crystal & space group & case & theory & remark & result \\
\hline
intermediate in the aqueous oxidation of the Si-Si bond of SiHF2-SiH3 (a cluster model of silicon) by peracetic acid with HF & - & 3 further explicit waters, etchant at 1 mol/L, its parts already together, multistep oxidation; at this point: adduct & ωB97M-V/SMD//B3LYP-D4 & - & Si-Si Wiberg bond order (bond to the leaving group) 0.93; intrinsic atomic orbital charge on the central Si 1.30 e; intrinsic atomic orbital charge on the leaving Si 0.30 e; Si-O Wiberg bond order (new bond) 0.39 \\
CH$_2$* on Cl-precovered Ir(111), 7.8 Cl nm⁻² & - & 1.03 nm² cell & rev-vdW-DF2 & this method missed its lab check on clean surfaces; the layer rearranges into a higher form than its reference, and a lower one may exist; the search may have missed a lower arrangement of the layer & formation energy (against CH4(g) and H2(g)) 1.40 eV \\
Rh & Fm-3m & C-N interstitial pair, 108-site supercell, 4.05 Å apart, sharing 1 host neighbour, C beside 6 Rh, N beside 6 Rh & RPBE on rescaled r²SCAN geometries & not checked against measurements & binding energy (positive if they attract) -0.230 eV \\
amorphous In-Ga oxide (In:Ga = 3:1) & - & In atom (bonded to 6 O; 3.60 Å from the defect) at an O vacancy with one H 2.6 Å away (charge -1; as H on metal; the missing O was bonded to 3 In; the metals nearest to the vacant site are In at 1.6 Å, In at 2.2 Å, In at 2.5 Å, In at 2.8 Å and Ga at 3.0 Å) & r2SCAN & not checked against measurements; a learned potential made the glass; it may ionize in a larger cell; metals trap two of the electrons, and in HSE06 such forms are almost never as stable as charge +1; without the cell's charged background, about 0.2 eV higher per unit of positive charge; with the core hole its sign may differ & initial-state In 1s binding-energy shift (relative to its element's mean in the defect-free film) 0.20 eV; initial-state In 1s binding-energy shift (relative to the same atom without the defect) 0.15 eV \\
V$_2$N & P-31m & platinum at the nitrogen position, the lowest of the inequivalent sites, rich limits set by the pure elements or spontaneous vacancies, ignoring other compounds & PBEsol on r²SCAN geometries & not checked against measurements & solution energy (V-rich, Pt from bulk Pt) 3.39 eV; solution energy (N-rich, Pt from bulk Pt) 6.76 eV \\
beta-Ga$_2$O$_3$ & C2/m & carbon at the oxygen position complexed with an oxygen vacancy, on the O site with 3 Ga neighbours at a mean 1.91 Å and the O site with 4 Ga neighbours at a mean 2.01 Å, net spin 0 μB at charge 0 and 1 μB at charge -1 & DD-r²SCAN & one charge is never the lowest (negative U); such values missed their lab check & vertical photoionization energy (electron release from charge -1) 2.78 eV \\
clean (0001) face of α-Al$_2$O$_3$ & - & one impact of a neutral 50 eV Ar atom, incident along the normal, aimed at a point 0.1 Å from the highest Al atom, on a line that passes 0.10 Å from Al at the top and 1.61 Å from O 0.1 Å below the top, slab at 0 K & r²SCAN molecular dynamics & not checked against measurements; one trajectory, not a mean & number of the slab's bonds left broken 0.00 \\
AlN & P6$_3$mc & ordered Bi-for-N substitution (1 per 8 N sites), wurtzite structure, neutral Al8N7Bi cell of symmetry P3m1, in shear on (10-10) along [-12-10], other stresses relaxed & r2SCAN & - & volume change (at 15.5% shear strain) -0.4 %; volume change (at 17.5% shear strain) -0.4 % \\
clean silicon (111)-2×2 with adatoms & - & band of the symmetric As-H stretch of AsH2 bonded to Si (one mode per cell) at the reacting site after the step AsH3(g) → AsH2* + H* (at an adatom and the nearest rest atom (bare Si and bare Si)), 1.5 nm² cell & rev-vdW-DF2 & the product may have lower forms & harmonic wavenumber 2071 cm-1 \\
monoclinic HfO2 & P21/c & W on Hf's site next to Y on Hf's site, in its lowest form at each charge & r2SCAN & the supercell may bias an open shell's anisotropy; not checked against measurements & slope of the formation energy with tensile biaxial strain in the (001) plane (charge -1, Fermi level at the valence band top) -112 meV/%; slope of the formation energy with tensile strain under uniaxial stress along [100] (charge -1, Fermi level at the valence band top) -75 meV/% \\
ZB GaAs & - & gallium-on-arsenic antisite defect complexed with zinc at the gallium position, charge 0, spin 1/2, about Cs symmetry, nucleus: Ga with 3 Ga at 2.40 to 2.50 Å, part of the defect and with the most spin & HSE06 & probably depends on the cell's size & net spin on the atom (in its Voronoi cell) 0.228 electrons; net s spin on the atom (in its PAW sphere) -0.004 electrons; net p spin on the atom (in its PAW sphere) 0.201 electrons; net d spin on the atom (in its PAW sphere) 0.010 electrons \\
Ti(CH$_3$)–Cl bond-breaking step Ti(CH$_3$)Cl* → Ti(CH$_3$)* + Cl* on Al-terminated Al$_3$Ti(110) with 5.7 Al(CH$_3$) nm⁻² preadsorbed & - & 1.4 nm² cell & rev-vdW-DF2 & this method puts whole depositions too far uphill; an adsorbed state may be short-lived; the layer has a lower arrangement that the search missed; the search may have missed a lower arrangement of the layer & reaction energy (each species adsorbed separately) 0.23 eV \\
argutite (GeO$_2$) & - & yttrium at the germanium position, charge 0, spin 1/2, about Cs symmetry & HSE06 & - & net spin on all the Ge atoms -0.02 electrons; net spin on all the O atoms 1.03 electrons; net spin on all the Y atoms -0.01 electrons \\
Nb$_3$Al & Pm-3n & randomly distributed substitutional Nb on Al sites, 6.2 per 100 lattice sites, or 25% of the Al sites & LDA on PBEsol geometries & - & density of states at the Fermi level 1.2 states/(eV atom) \\
4H-SiC & - & nitrogen at the carbon position complexed with a nitrogen interstitial defect, in its lowest form at each charge & HSE06 & its two charges lie on unlike sites or axes; not checked against measurements & transition level above the valence band top at a hydrostatic volume change of -1.5% (+1/0) 0.778 eV; transition level above the valence band top at a hydrostatic volume change of +1.5% (+1/0) 0.739 eV; transition level above the valence band top at -2% biaxial strain in the (001) plane (+1/0) 0.757 eV; transition level above the valence band top at +2% biaxial strain in the (001) plane (+1/0) 0.647 eV; transition level above the valence band top at -1% strain under uniaxial stress along [100] in the most favourable orientation (+1/0) 0.676 eV; transition level above the valence band top at +1% strain under uniaxial stress along [100] in the most favourable orientation (+1/0) 0.706 eV \\
amorphous mixed oxide of indium, gallium and zinc in the atomic proportions 1:3:2 & - & O atom (bonded to 2 In and 2 Zn; 2.68 Å from the defect) at interstitial H (charge +1; as a hydroxyl; nearest metals Zn at 2.5 Å, Zn at 2.5 Å, In at 2.6 Å, In at 2.7 Å and In at 2.8 Å) & LAK on r²SCAN geometries & such values missed their lab check; a learned potential made the glass & quadrupole coupling C_Q of ¹⁷O -1.17 MHz \\